| Compound | Symmetry | System | Method | Remark | Result |
|---|---|---|---|---|---|
| NbWTe4 | Cm | - | rev-vdW-DF2 | - | average DOS within approximately ±0.2 eV of the Fermi level 0.509 states/eV per atom |
| awaruite (Ni3Fe) | - | (111) slab, 10.2 Å thick | DFT (PBE) | - | average DOS within approximately ±0.2 eV of the Fermi level 0.862 states/eV per atom; spin polarisation of the electronic states near the Fermi level -63.06 %; highest spin magnetic moment among all atomic sites 2.978 Bohr magnetons |
| MnP-type PdGe(001) surface | Pnma, No. 62 | 9.5 Å thick | DFT (PBE) | - | average DOS within approximately ±0.2 eV of the Fermi level 0.513 states/eV per atom |
| K | - | film with its surfaces parallel to the (0001) planes, ca. 8 Å thick, outermost potassium exchanged for sodium | PBE+D3(BJ) | - | average DOS within approximately ±0.2 eV of the Fermi level 0.804 states/eV per atom |
| IrMn | P4/mmm, No. 123 | - | DFT (PBE) | - | average DOS within approximately ±0.2 eV of the Fermi level 0.917 states/eV per atom; average electron speed at the Fermi level 5.116 10⁵ m/s; spin polarisation of the electronic states near the Fermi level 15.41 % |
| TiCoSi | P-62m | (10-10) surface, 5.2 Å film | DFT (LDA) | - | average DOS within approximately ±0.2 eV of the Fermi level 1.238 states/eV per atom |
| MoPt2-type VNi2(001) surface | - | 3.7 Å thick | DFT (r2SCAN) | - | average DOS within approximately ±0.2 eV of the Fermi level 1.906 states/eV per atom |
| hexagonal close-packed Pb | - | - | DFT (LDA) | - | average DOS within approximately ±0.2 eV of the Fermi level 0.528 states/eV per atom |
| MnRuP2 | Pmc21, No. 26 | - | DFT (PBE) | - | average DOS within approximately ±0.2 eV of the Fermi level 0.550 states/eV per atom; spin polarisation of the electronic states near the Fermi level -23.53 %; highest spin magnetic moment among all atomic sites 0.308 Bohr magnetons |
| CaMn2Pb2(100) surface | I4/mmm, No. 139 | 6.8 Å thick | DFT (PBE) | not the ground state | average DOS within approximately ±0.2 eV of the Fermi level 1.123 states/eV per atom; spin polarisation of the electronic states near the Fermi level -38.89 %; highest spin magnetic moment among all atomic sites 3.291 Bohr magnetons |
| Sn(001) surface | Fm-3m, No. 225 | 9.5 Å thick | DFT (r2SCAN) | - | average DOS within approximately ±0.2 eV of the Fermi level 0.465 states/eV per atom |
| Nb2Cr2CN(010) surface | P21/m, No. 11 | 6.1 Å thick | DFT (PBEsol) | doubtful: a missing or small moment may come from starting with too little spin, or none | average DOS within approximately ±0.2 eV of the Fermi level 0.738 states/eV per atom |